At the r²SCAN level, monoclinic Y4As2PSe (P2/m, No. 10) shows an Y–As nearest-neighbor distance of 2.85 Å, an Y–P nearest-neighbor distance of 2.85 Å and an Y–Se nearest-neighbor distance of 2.92 Å.
According to r²SCAN, orthorhombic Sc4AlSnN (Cmcm, No. 63) has a Sc–N nearest-neighbor distance of 2.17 Å, a Sc–Al nearest-neighbor distance of 3.00 Å and a Sc–Sn nearest-neighbor distance of 3.00 Å.
According to r²SCAN, triclinic SrCo3As2 (P-1, No. 2) has a Co–As nearest-neighbor distance of 2.35 Å, a shortest Co–Co distance of 2.37 Å and a Sr–As nearest-neighbor distance of 3.10 Å.
At the r2SCAN+rVV10 level, BaPdAuSb2 (P21/m) shows a Pd–Sb nearest-neighbor distance of 2.67 Å, an Au–Sb nearest-neighbor distance of 2.82 Å and a Ba–Au nearest-neighbor distance of 3.45 Å.
According to r²SCAN, tetragonal NiCu4Zn5 (P4/mmm, No. 123) has a Ni–Zn nearest-neighbor distance of 2.47 Å and a Cu–Zn nearest-neighbor distance of 2.53 Å.
At the r²SCAN level, rhombohedral Mg3Pd3Al (R-3m, No. 166) shows a Mg–Pd nearest-neighbor distance of 2.67 Å and a Pd–Al nearest-neighbor distance of 2.67 Å.
According to r²SCAN, cubic Ta4Co2N (Fd-3m, No. 227) has a Ta–N nearest-neighbor distance of 2.17 Å and a Ta–Co nearest-neighbor distance of 2.50 Å.
At the r²SCAN level, monoclinic Sc2ZrSe4 (C2/m, No. 12) shows a Sc–Se nearest-neighbor distance of 2.68 Å and a Zr–Se nearest-neighbor distance of 2.70 Å.
At the r²SCAN level, cubic CaSnB12 (Fm-3m, No. 225) shows a shortest B–B distance of 1.69 Å, a Ca–B nearest-neighbor distance of 3.06 Å and a Sn–B nearest-neighbor distance of 3.06 Å.
According to r2SCAN+U, tetragonal BaMn2CmO6 (P4/mmm, No. 123) has a Mn–O nearest-neighbor distance of 1.91 Å, a dNN(Cm–O) of 2.62 Å and a Ba–O nearest-neighbor distance of 2.75 Å.
At the r2SCAN+rVV10 level, orthorhombic LaGd3O4Br4 (Amm2, No. 38) shows a Gd–O nearest-neighbor distance of 2.25 Å, a La–O nearest-neighbor distance of 2.35 Å and a Gd–Br nearest-neighbor distance of 3.17 Å.
According to r²SCAN, BaB5O7F3 (Cmc21) has a B–O nearest-neighbor distance of 1.35 Å, a B–F nearest-neighbor distance of 1.41 Å and a Ba–F nearest-neighbor distance of 2.62 Å.
At the r2SCAN+rVV10 level, rhombohedral InPo (R3m, No. 160) shows a shortest In–In distance of 2.78 Å and an In–Po nearest-neighbor distance of 2.93 Å.
According to r2SCAN+rVV10, trigonal Pu(HPO3)2 (P-3m1, No. 164) has a H–P nearest-neighbor distance of 1.40 Å, a P–O nearest-neighbor distance of 1.52 Å and a Pu–O nearest-neighbor distance of 2.22 Å.
At the r²SCAN level, orthorhombic TaPt6Cu5 (Cmmm, No. 65) shows a Pt–Cu nearest-neighbor distance of 2.65 Å and a Ta–Pt nearest-neighbor distance of 2.66 Å.
According to r²SCAN, hexagonal vanadium digermanide (P6222, No. 180) has a shortest Ge–Ge distance of 2.59 Å and a V–Ge nearest-neighbor distance of 2.59 Å.